DFT results

With r2SCAN, we obtain for Sr2Ag(BO3)2 [#12] a shortest B–O distance of 1.35 Å, a shortest Ag–O distance of 2.14 Å and a shortest Sr–O distance of 2.51 Å.

With r2SCAN, we obtain for ThGeS [#139] a nearest-neighbour Ge–Ge distance of 2.80 Å and a shortest Th–S distance of 2.93 Å.

Calculations on TmCrO4 [#98] with r2SCAN+U yield a shortest Cr–O distance of 1.69 Å and a shortest Tm–O distance of 2.26 Å.

With r2SCAN, we obtain for CaRu2P2 [#139] a shortest Ru–P distance of 2.32 Å and a shortest Ca–P distance of 3.16 Å.

Calculations on Ba2Y(CO3)2F3 [#60] with r2SCAN yield a shortest C–O distance of 1.27 Å, a shortest Y–F distance of 2.28 Å and a shortest Ba–F distance of 2.58 Å.

Calculations on GeTeSe [#71] with r2SCAN+rVV10 yield a shortest Ge–Se distance of 2.42 Å and a shortest Ge–Te distance of 2.60 Å.

With r2SCAN+U, we obtain for SrMn4O8 [C2/m] a shortest Mn–O distance of 1.89 Å and a shortest Sr–O distance of 2.54 Å.

With r2SCAN, we obtain for Sn2P2S6 [P21/c] a shortest P–S distance of 2.02 Å and a shortest Sn–S distance of 2.70 Å.

With r2SCAN, we obtain for BaZn2Si2O7 [#63] a shortest Si–O distance of 1.61 Å, a shortest Zn–O distance of 1.94 Å and a shortest Ba–O distance of 2.66 Å.

Calculations on Ge2Se3 [#166] with r2SCAN+rVV10 yield a shortest Ge–Se distance of 2.57 Å.

Calculations on ZrS2 [#166] with r2SCAN+rVV10 yield a shortest Zr–S distance of 2.57 Å.

Calculations on Na2PtSe2 [Cmc21] with r2SCAN yield a shortest Pt–Se distance of 2.48 Å and a shortest Na–Se distance of 2.95 Å.

With r2SCAN+rVV10, we obtain for CuInSiSe4 [#82] a shortest Si–Se distance of 2.29 Å, a shortest Cu–Se distance of 2.41 Å and a shortest In–Se distance of 2.60 Å.

With r2SCAN, we obtain for TlBSe3 [#9] a shortest B–Se distance of 2.05 Å and a shortest Tl–Se distance of 3.30 Å.

Calculations on La2MgCoO6 [R-3] with r2SCAN+U yield a shortest Co–O distance of 1.87 Å, a shortest Mg–O distance of 2.03 Å and a shortest La–O distance of 2.45 Å.

Calculations on Sr2CoSbO6 [#12] with r2SCAN+U yield a shortest Co–O distance of 1.90 Å, a shortest Sb–O distance of 1.97 Å and a shortest Sr–O distance of 2.57 Å.

Calculations on SnGe4O9 [#5] with r2SCAN yield a shortest Ge–O distance of 1.73 Å and a shortest Sn–O distance of 2.25 Å.

With r2SCAN, we obtain for NaCd4P3 [R-3m] a shortest Cd–P distance of 2.55 Å and a shortest Na–P distance of 3.12 Å.

With r2SCAN+rVV10, we obtain for FeOTe [#51] a shortest Fe–O distance of 1.95 Å and a shortest Fe–Te distance of 2.90 Å.

With r2SCAN, we obtain for Ca6AlN5 [P63/mcm] a shortest Al–N distance of 1.81 Å and a shortest Ca–N distance of 2.41 Å.

With r2SCAN, we obtain for MgGaAlS4 [#82] a shortest Al–S distance of 2.26 Å, a shortest Ga–S distance of 2.29 Å and a shortest Mg–S distance of 2.46 Å.

With r2SCAN+rVV10, we obtain for BiTe2 [#12] a nearest-neighbour Te–Te distance of 2.76 Å and a shortest Bi–Te distance of 2.92 Å.

With r2SCAN, we obtain for KPrO2 [#166] a shortest Pr–O distance of 2.44 Å and a shortest K–O distance of 2.85 Å.

Calculations on Cu2ScInO4 [P-3m1] with r2SCAN yield a shortest Cu–O distance of 1.82 Å, a shortest Sc–O distance of 2.13 Å and a shortest In–O distance of 2.17 Å.